{"formula": "a-InGaZnO4", "case": "O atom (bonded to 1 In, 1 Ga and 2 Zn; to 1 Ga and 2 Zn without the defect; 3.64 Å from the defect) at an O vacancy holding one H (charge -1; as H on metal; the missing O was bonded to 3 In and 1 Zn; nearest metals Zn at 1.7 Å, In at 2.0 Å, In at 2.3 Å, In at 2.3 Å and Zn at 3.0 Å)", "xc": "r2SCAN meta-GGA", "remark": "not checked against measurements; a learned potential made the glass; it may ionize in a larger cell; metals trap two of the electrons, and in HSE06 such forms are almost never as stable as charge +1; without the cell's charged background, about 0.2 eV higher per unit of positive charge; with the core hole its sign may differ", "initial-state oxygen 1s core-electron binding energy minus its mean value in the film without defects [eV]": 0.36, "initial-state chemical shift of the O 1s XPS binding energy from the same atom's defect-free value [eV]": -0.07}